compound, space group, system, theory, remark, result
Al2NP, No. 31, "(001) biaxial strain, ε = -2%", AM05, -, calculated smallest direct gap 0.226 eV
Zr2Ta3Nb3O12, P1, -, r2SCAN+D3(BJ)-ATM, doubtful, mean electron mass 2.57 m_e
Mo4Re2TaTi, No. 166, -, HSE06, doubtful: it includes the strain energy of another functional's geometry, energy of formation -0.21 eV/atom
TiSiC2, No. 160, "uniaxial strain ∥ [0001]: +1%, transverse dimensions constant", WC, -, "energy relative to the unstrained cell 1.322 meV/atom; uniaxial stress, positive in tension 3.663 GPa"